DFT results

Task: estimate the a mean-field microkinetic model on optB88-vdW//rev-vdW-DF2 (worse than guessing on published processes) result for thermal ALD of Rh on Rh(211) from Rh(CH2CHCH2)(CO)2, then H2O (doses: 10 Pa for 2 s then 100 Pa for 10 s, with 5 s purges) (remark: this model missed its lab check; every site acts as a step edge in the model; the precursor already loosens a ligand as it lands; the model has no sink for the precursor's carbon, so any that stays limits growth; no growth of Rh, with solid C favoured; that may be false, as this functional puts deposition too far uphill).
Answer: net growth per cycle (GPC) of Rh at 100 °C 0.11 atoms/nm² and net growth per cycle (GPC) of Rh at 200 °C 0.092 atoms/nm²